First-principles data

compound & space group & system & theory & remark & result & experiment \\
\hline
Ru-Rh-Al compound RuRhAl12 & No. 38 & neutral Rh-on-Al antisite (Rh_Al) (next to 10 Al and 1 Ru), 28-site supercell, all Δμ = 0 relative to the elemental phases & MACE-MPA-0 (machine-learned potential) & - & defect formation energy -1.85 eV & - \\
Ta-Sn compound Ta8Sn & No. 139 & (1 0 0) face, film thickness 9.8 Å & r²SCAN+SOC & doubtful: it includes the strain energy of another functional's geometry & surface energy 3.13 J/m² & - \\
MoNiP (molybdenum nickel phosphide) & No. 62 & (0 1 0) face, film thickness 10.9 Å & HSEsol & - & work function 4.74 eV & - \\
Rh-Ni-Al compound RhNi2Al3 & No. 123 & Li at the Ni position (Li_Ni), 1 out of 8 & r²SCAN+rVV10 & - & substitution energy 0.97 eV & - \\
Ti2CrCN2 & No. 71 & - & PBEsol & - & calculated band gap 0.00 eV & - \\
BeCd3S4 & I-42m & - & WC & - & calculated smallest direct gap 1.518 eV & - \\
Y2RuCoSi2 (yttrium ruthenium cobalt silicide) & No. 115 & - & PBEsol & - & lattice constant a 4.015 Å; lattice constant c 6.600 Å & - \\
Ti-V-Ir compound Ti2VIr3 & No. 123 & - & r2SCAN & - & density of states within about 0.2 eV of the Fermi level 0.975 states/eV per atom & - \\
Sc2GaAl2N5 (scandium gallium aluminum nitride) & No. 160 & Cd at the Al position (Cd_Al) (site 2 of 2), 1 out of 8 & r2SCAN & - & substitution energy 6.00 eV & - \\
K2NaCrH6 (potassium sodium chromium hydride) & No. 225 & (1 1 0) face, film thickness 11.4 Å & PBEsol+DMFT & - & largest lasting moment of a d shell in the paramagnet 3.328 μB; largest instantaneous moment of a d shell 3.502 μB & - \\
CaMg8Y3 & P3m1 & neutral Y vacancy (next to 3 Ca, 12 Mg and 1 Y), 36-atom cell & PBEsol & - & density of states within about 0.4 eV of the Fermi level 0.958 states/eV per atom & - \\
Nb2O5 & C2/m & Cr substituting for Nb, 1 in 8 & GW (G₀W₀@r²SCAN) & - & calculated widest gap near the Fermi level 3.134 eV; calculated gap between filled and empty levels 3.134 eV & Nb2O5 (phase not stated): band gap = 3.4 eV (n-type) \\
Pt5Se2S2 & Pc & - & r2SCAN & - & volume 17.8 Å³ per atom & - \\
Mg-Ag-Zn compound MgAg2Zn & No. 123 & - & HSEsol+SOC & - & density of states within about 0.4 eV of the Fermi level 0.231 states/eV per atom & - \\
Zn5SSe3Te & No. 160 & - & HSE06 & - & calculated widest gap near the Fermi level 1.356 eV; calculated gap between filled and empty levels 1.356 eV & - \\
Ti6VSb2 (titanium vanadium antimonide) & No. 189 & neutral Sb vacancy defect (Va_Sb), 27-site supercell, all Δμ = 0 relative to the elemental phases & r2SCAN & - & defect formation energy 3.62 eV & - \\
Sc6BiSe3 & P21/m & - & optB88-vdW & - & density of states within about 0.4 eV of the Fermi level 0.762 states/eV per atom & - \\
Nb2V2CN3(11-20) slab & No. 156 & film thickness 5.8 Å & r2SCAN & - & mean distance to the nearest neighbour 2.007 Å; distance between the film's outermost nuclei 4.433 Å; shortest distance between two atoms 1.916 Å & - \\
Sc-Pd-Cu compound Sc2PdCu & No. 123 & (1 1 0) face, film thickness 9.2 Å & PET-OMAD-S (machine-learned potential) & - & surface energy 1.24 J/m² & - \\
TiMo3S6Se2 & No. 25 & neutral Se vacancy defect (Vac_Se), 48-site supercell, all Δμ = 0 relative to the elemental phases & LDA & doubtful: it includes the strain energy of another functional's geometry & defect formation energy 3.17 eV & - \\
PtSSe & - & Te at the Se position (Te_Se) (site 2 of 3) in a sheet, 1 out of 9 & HSE06 & - & calculated widest gap near the Fermi level 1.913 eV; calculated gap between filled and empty levels 1.913 eV & - \\
Sr-Mg-Sc-Au compound SrMg2ScAu4 & No. 166 & neutral Sr vacancy defect (Vac_Sr), 32-site supercell & PBEsol & - & density of states within about 0.4 eV of the Fermi level 0.555 states/eV per atom & - \\
Sr4O2TeSe & No. 38 & - & LDA & doubtful: it includes the strain energy of another functional's geometry & energy of formation -2.37 eV per atom & - \\
Cs4TeHI & I4mm & neutral Cs vacancy (next to 1 H), 35-atom cell, from the pure elements & r²SCAN+D3(BJ)-ATM & doubtful: it includes the strain energy of another functional's geometry & defect formation energy 2.82 eV & - \\
BaCaCdPAs & No. 36 & - & r2SCAN & - & mean electron mass 0.36 electron masses & - \\
B5N4As & No. 44 & - & SevenNet-0 (machine-learned potential) & - & energy of formation -0.51 eV per atom & - \\
Y-Rh-Zn compound Y2Rh2Zn & No. 15 & (1 0 0) face, film thickness 9.5 Å & r²SCAN+rVV10 & - & density of states within about 0.2 eV of the Fermi level 0.614 states/eV per atom & - \\
Zr-Ni-Au-Al compound ZrNiAuAl & No. 164 & (10-10) face, film thickness 14.7 Å & r²SCAN+rVV10 & - & density of states within about 0.2 eV of the Fermi level 0.588 states/eV per atom & - \\
Zr4GeC2S(11-20) slab & No. 187 & film thickness 6.7 Å & r²SCAN+D3(BJ) & - & work function 3.09 eV & - \\
UFeSi & Pnma & - & HSE06 & doubtful: it includes the strain energy of another functional's geometry & energy of formation -0.02 eV per atom & - \\
Ca-Zn compound Ca3Zn4 & No. 71 & (0 1 0) face, film thickness 6.6 Å & r2SCAN & - & mean distance to the nearest neighbour 2.786 Å; distance between the film's outermost nuclei 4.447 Å; shortest distance between two atoms 2.484 Å & - \\
Ca5P3H & P63/mcm & neutral H vacancy, 36-atom cell, from the pure elements & r2SCAN & - & defect formation energy 1.23 eV & - \\